Simulation summary

Crystal; System; Method; Remark; Ni-Si bond length (min) [angstrom]; Length of the longest nickel–silicon bond [angstrom]; Bond length between surface Ni and adsorbate Cl [angstrom]
bare Pnma-NiSi(010) (shortest cell edge along b); "surface Ni atom (bonded to 5 Si, and to Cl of the adsorbate; 0.2 Å above the adsorbate-free surface's top heavy atom) beside reacted WCl5 (split into Cl4W (on Ni and Si) and Cl (on Si)), θ = 0.89 nm⁻²"; r2SCAN+rVV10; "the thin slab distorts; the surface is metastable, as it has a lower form; other products may be lower"; 2.34; 2.61; 2.43